DFT results

α-GaN, Cr_Ga defect, charge +1, spin 1, about C3v symmetry, nucleus: Ga with 4 N at 1.94 to 1.96 Å, 6.07 Å from the atom with the most spin, mean of 6 alike / PBEsol on HSE06 geometries (remark: the isotropic part lacks core polarization) / Fermi contact term for ⁶⁹Ga: 1.14 MHz / axial hyperfine coupling constant b of ⁶⁹Ga (with A∥ = a + 2b): 0.09 MHz